DFT results

At the LDA level, trigonal ordered Mg0.5Cd0.5Te (P3m1) shows a density of 4.957 g/cm³, a mean distance to the nearest neighbour of 2.768 Å, a lattice constant a of 4.528 Å, a lattice constant c of 7.394 Å and a mean distance from the Te site to its 4 nearest neighbours of 2.773 Å.
At the PBE level, trigonal Zr6CN5 (P-3m1) shows a density of 7.080 g/cm³, a mean distance to the nearest neighbour of 2.300 Å, a lattice constant a of 3.266 Å and a mean distance from the Zr site to its 6 nearest neighbours of 2.309 Å.
According to r²SCAN, MgSi (Cmcm) has a density of 2.351 g/cm³, a mean distance to the nearest neighbour of 2.561 Å, a lattice constant a of 4.101 Å, a lattice constant b of 9.897 Å, a lattice constant c of 3.646 Å and a mean distance from the Mg site to its 15 nearest neighbours of 3.195 Å.
At the PBE level, trigonal Al3InN3As (P3m1) shows a density of 4.436 g/cm³, a mean distance to the nearest neighbour of 2.013 Å, a lattice constant a of 3.415 Å, a lattice constant c of 11.59 Å and a mean distance from the Al site to its first shell of neighbours of 1.991 Å.